Computed values

With r2SCAN meta-GGA, we obtain for BaHfSi₃O₉ (P6̄c2) a u_rms,∥c(O, 298 K) of 0.102 angstrom and an O RMS displacement ⊥ c at 298 K of 0.089 angstrom.
Calculations on ordered Cd₀.₅Zn₀.₅CoF₄ (Cmmm) with r2SCAN+U yield an RMS atomic displacement (Co, a axis, 298 K) of 0.092 angstrom, a root mean square displacement (RMSD) of Co along the crystallographic b axis at 298 K of 0.094 angstrom, a u_rms,∥c(Co, 298 K) of 0.076 angstrom, an RMS atomic displacement (F, a axis, 298 K) of 0.137 angstrom, a root mean square displacement (RMSD) of F along the crystallographic b axis at 298 K of 0.130 angstrom and a u_rms,∥c(F, 298 K) of 0.097 angstrom.
Calculations on Sr2ZnBiN (P21/m) with r2SCAN+rVV10 yield an RMS atomic displacement (Bi, a axis, 298 K) of 0.093 angstrom, a root mean square displacement (RMSD) of Bi along the crystallographic b axis at 298 K of 0.086 angstrom, a u_rms,∥c(Bi, 298 K) of 0.112 angstrom, an RMS atomic displacement (N, a axis, 298 K) of 0.091 angstrom, a root mean square displacement (RMSD) of N along the crystallographic b axis at 298 K of 0.109 angstrom and a u_rms,∥c(N, 298 K) of 0.120 angstrom.
With r2SCAN+rVV10, we obtain for Na₂AuBi (Cmcm) an RMS atomic displacement (Na, a axis, 298 K) of 0.178 angstrom, a root mean square displacement (RMSD) of Na along the crystallographic b axis at 298 K of 0.215 angstrom, a u_rms,∥c(Na, 298 K) of 0.162 angstrom, an RMS atomic displacement (Au, a axis, 298 K) of 0.192 angstrom, a root mean square displacement (RMSD) of Au along the crystallographic b axis at 298 K of 0.150 angstrom and a u_rms,∥c(Au, 298 K) of 0.125 angstrom.
With r2SCAN meta-GGA, we obtain for perovskite SrIrO₃ an RMS atomic displacement (Sr, a axis, 298 K) of 0.088 angstrom, a root mean square displacement (RMSD) of Sr along the crystallographic b axis at 298 K of 0.079 angstrom, a u_rms,∥c(Sr, 298 K) of 0.084 angstrom, an RMS atomic displacement (Ir, a axis, 298 K) of 0.056 angstrom, a root mean square displacement (RMSD) of Ir along the crystallographic b axis at 298 K of 0.054 angstrom and a u_rms,∥c(Ir, 298 K) of 0.056 angstrom.
Calculations on BaGaF5 (P212121) with r2SCAN meta-GGA yield an RMS atomic displacement (Ba, a axis, 298 K) of 0.104 angstrom, a root mean square displacement (RMSD) of Ba along the crystallographic b axis at 298 K of 0.098 angstrom, a u_rms,∥c(Ba, 298 K) of 0.092 angstrom, an RMS atomic displacement (Ga, a axis, 298 K) of 0.090 angstrom, a root mean square displacement (RMSD) of Ga along the crystallographic b axis at 298 K of 0.087 angstrom and a u_rms,∥c(Ga, 298 K) of 0.080 angstrom.
With r2SCAN meta-GGA, we obtain for CaSc₂S₄ (Pnma) an RMS atomic displacement (S, a axis, 298 K) of 0.091 angstrom, a root mean square displacement (RMSD) of S along the crystallographic b axis at 298 K of 0.081 angstrom and a u_rms,∥c(S, 298 K) of 0.086 angstrom.
Calculations on La₂MgZnS₅ (Cmc2₁) with r2SCAN meta-GGA yield an RMS atomic displacement (La, a axis, 298 K) of 0.073 angstrom, a root mean square displacement (RMSD) of La along the crystallographic b axis at 298 K of 0.088 angstrom, a u_rms,∥c(La, 298 K) of 0.090 angstrom, an RMS atomic displacement (Mg, a axis, 298 K) of 0.108 angstrom, a root mean square displacement (RMSD) of Mg along the crystallographic b axis at 298 K of 0.096 angstrom and a u_rms,∥c(Mg, 298 K) of 0.102 angstrom.
With r2SCAN+rVV10, we obtain for Ca₃Bi₂Te₆ (R3̄m) a u_rms,∥c(Ca, 298 K) of 0.111 angstrom, a Ca RMS displacement ⊥ c at 298 K of 0.106 angstrom, a u_rms,∥c(Bi, 298 K) of 0.126 angstrom, a Bi RMS displacement ⊥ c at 298 K of 0.112 angstrom, a u_rms,∥c(Te, 298 K) of 0.108 angstrom and a Te RMS displacement ⊥ c at 298 K of 0.102 angstrom.
Calculations on Ba₃Rh₂O₉ (R3̄c) with r2SCAN meta-GGA yield a u_rms,∥c(Ba, 298 K) of 0.105 angstrom, a Ba RMS displacement ⊥ c at 298 K of 0.088 angstrom, a u_rms,∥c(Rh, 298 K) of 0.081 angstrom, a Rh RMS displacement ⊥ c at 298 K of 0.070 angstrom, a u_rms,∥c(O, 298 K) of 0.103 angstrom and an O RMS displacement ⊥ c at 298 K of 0.096 angstrom.
Calculations on KMg(NH)(NH₂) (Pnma) with r2SCAN meta-GGA yield an RMS atomic displacement (N, a axis, 298 K) of 0.154 angstrom, a root mean square displacement (RMSD) of N along the crystallographic b axis at 298 K of 0.126 angstrom, a u_rms,∥c(N, 298 K) of 0.140 angstrom, an RMS atomic displacement (H, a axis, 298 K) of 0.243 angstrom, a root mean square displacement (RMSD) of H along the crystallographic b axis at 298 K of 0.219 angstrom and a u_rms,∥c(H, 298 K) of 0.228 angstrom.
Calculations on CaMnF₆ (R3̄) with r2SCAN+U yield a u_rms,∥c(Ca, 298 K) of 0.113 angstrom, a Ca RMS displacement ⊥ c at 298 K of 0.133 angstrom, a u_rms,∥c(Mn, 298 K) of 0.096 angstrom, a Mn RMS displacement ⊥ c at 298 K of 0.117 angstrom, a u_rms,∥c(F, 298 K) of 0.152 angstrom and a F RMS displacement ⊥ c at 298 K of 0.158 angstrom.
With r2SCAN+U, we obtain for Sr₆YMn(BO₃)₆ (P1̄) an RMS atomic displacement (Sr, a axis, 298 K) of 0.085 angstrom, a root mean square displacement (RMSD) of Sr along the crystallographic b axis at 298 K of 0.085 angstrom, a u_rms,∥c(Sr, 298 K) of 0.087 angstrom, an RMS atomic displacement (Y, a axis, 298 K) of 0.076 angstrom, a root mean square displacement (RMSD) of Y along the crystallographic b axis at 298 K of 0.074 angstrom and a u_rms,∥c(Y, 298 K) of 0.074 angstrom.
With r2SCAN meta-GGA, we obtain for anticotunnite dimagnesium silicide an RMS atomic displacement (Mg, a axis, 298 K) of 0.115 angstrom, a root mean square displacement (RMSD) of Mg along the crystallographic b axis at 298 K of 0.122 angstrom, a u_rms,∥c(Mg, 298 K) of 0.107 angstrom, an RMS atomic displacement (Si, a axis, 298 K) of 0.101 angstrom, a root mean square displacement (RMSD) of Si along the crystallographic b axis at 298 K of 0.106 angstrom and a u_rms,∥c(Si, 298 K) of 0.092 angstrom.
Calculations on Cd2Sn2SbP3 (C2) with r2SCAN+rVV10 yield an RMS atomic displacement (Sb, a axis, 298 K) of 0.115 angstrom, a root mean square displacement (RMSD) of Sb along the crystallographic b axis at 298 K of 0.107 angstrom, a u_rms,∥c(Sb, 298 K) of 0.111 angstrom, an RMS atomic displacement (P, a axis, 298 K) of 0.106 angstrom, a root mean square displacement (RMSD) of P along the crystallographic b axis at 298 K of 0.106 angstrom and a u_rms,∥c(P, 298 K) of 0.106 angstrom.
With r2SCAN meta-GGA, we obtain for In₂MoO₆ (P4₂/mnm) a u_rms,∥c(In, 298 K) of 0.060 angstrom, an In RMS displacement ⊥ c at 298 K of 0.078 angstrom, a u_rms,∥c(Mo, 298 K) of 0.057 angstrom, a Mo RMS displacement ⊥ c at 298 K of 0.067 angstrom, a u_rms,∥c(O, 298 K) of 0.076 angstrom and an O RMS displacement ⊥ c at 298 K of 0.086 angstrom.